Computed values

Calculations on CaRbCsBrI$_3$ in #44 with HISS yield a volume of 47.2 Å3/atom.
Calculations on InGaAl2Sb4 in Amm2 with r2SCAN yield a volume of 30.7 Å3/atom.
With PET-OMat-S (machine-learned potential), we obtain for the V-Cu-Ag compound V₃CuAg in Cmcm, No. 63 a volume of 14.1 Å3/atom.
With HISS, we obtain for Ru$_3$WSi$_4$ in #146 a volume of 13.0 Å3/atom.